Simulation summary

| Compound | Space group | Case | Method | Remark | Formation energy [eV] | expt. |
|---|---|---|---|---|---|---|
| cubic Mo$_3$Al | Pm$\bar{3}$n | V$_{\mathrm{Mo}}^{0}$, removed Mo referred to the pure element | PBEsol on rescaled r2SCAN geometries | not checked against measurements | 3.4 | - |
| orthorhombic ZrSi$_2$ | Cmcm | V$_{\mathrm{Zr}}^{0}$, removed Zr referred to the pure element | r2SCAN+rVV10 on rescaled r2SCAN geometries | not checked against measurements | 3.7 | - |
| tetragonal CuAl$_2$ | I4/mcm | V$_{\mathrm{Al}}^{0}$, removed Al referred to the pure element | PBEsol on rescaled r2SCAN geometries | not checked against measurements | 1.5 | - |
| cubic Ni$_3$Al | Pm$\bar{3}$m | V$_{\mathrm{Ni}}^{0}$, removed Ni referred to the pure element | PBEsol on rescaled r2SCAN geometries | not checked against measurements; run without spin, though r2SCAN would give the crystal moments | 1.8 | - |
| trigonal Ni$_2$Al$_3$ | P$\bar{3}$m1 | V$_{\mathrm{Al}}^{0}$, the lowest of the inequivalent Al sites, removed Al referred to the pure element | PBEsol on rescaled r2SCAN geometries | not checked against measurements | 3.1 | - |
| cubic ZrN | Fm$\bar{3}$m | V$_{\mathrm{N}}^{0}$, removed N referred to the pure element | RPBE on rescaled r2SCAN geometries | not checked against measurements | 2.6 | - |
| hexagonal TaN | P$\bar{6}$m2 | V$_{\mathrm{Ta}}^{0}$, removed Ta referred to the pure element | RPBE on rescaled r2SCAN geometries | not checked against measurements | 3.0 | - |
| hexagonal VSi$_2$ | P6$_2$22 | Vac$_{\mathrm{V}}^{0}$, removed V referred to the pure element | r²SCAN | not checked against measurements | 3.3 | - |
| CoAl | Pm-3m | neutral Co vacancy, removed Co referred to the pure element | PBEsol on rescaled r2SCAN geometries | not checked against measurements; run without spin, though r2SCAN would give the crystal moments | 1.1 | - |
| cubic Co | Fm$\bar{3}$m | V$_{\mathrm{Co}}^{0}$, ferromagnetic | PBEsol on rescaled RPBE geometries | not checked against measurements | 2.0 | Co (fcc, Fm-3m): vacancy formation energy = 1.25 eV (polycrystal, 833 to 1333 K, inferred from quenched-in internal friction, attribution to single vacancies uncertain, quenching) |
| cubic NiAl | Pm$\bar{3}$m | V$_{\mathrm{Al}}^{0}$, reconstructed, with one Ni atom moved from its own site to a site of Al, removed Al referred to the pure element | r2SCAN+rVV10 on rescaled r2SCAN geometries | not checked against measurements | 2.4 | - |
| tetragonal IrO$_2$ | P4$_2$/mnm | V$_{\mathrm{O}}^{0}$, removed O referred to the pure element | PBEsol on rescaled r2SCAN geometries | not checked against measurements | 3.5 | - |
| tetragonal RuO$_2$ | P4$_2$/mnm | V$_{\mathrm{Ru}}^{0}$, removed Ru referred to the pure element | PBEsol on rescaled r2SCAN geometries | not checked against measurements; run without spin, though r2SCAN would give the crystal moments | 3.1 | - |
| TaB2 | P6/mmm | neutral B vacancy, removed B referred to the pure element | RPBE on rescaled r2SCAN geometries | not checked against measurements; the real crystal is probably full of vacancies, unlike this ideal one | -0.5 | - |